Calculated properties

B3LYP-D4/C-PCM with 12 explicit outer waters predicts that aqueous [Cu(C6H5O)(H2O)5]⁺ (octahedral, doublet, ligand bound by 1 phenolic O; ligand, in any protonation state: phenolate) has a mean bond length from Cu to the ligand's phenolic O of 1.979 Å, a d_avg(Cu–OH₂) of 2.212 Å, a H-bond count with outer waters (solute as donor) of 10 and a number of solute–outer water hydrogen bonds with the solute as acceptor of 5.